Calculated properties

Crystal	Case	Method	Result
aqueous [MnCl3(OH)]²⁻	tetrahedral, sextet	B3LYP-D4/C-PCM with no outer waters	interatomic distance between bonded manganese and chlorine atoms 2.422 Å; Mn–OOH distance 2.009 Å
MnCl4²⁻ (aq)	tetrahedral, sextet	B3LYP-D4/C-PCM with no outer waters	interatomic distance between bonded manganese and chlorine atoms 2.403 Å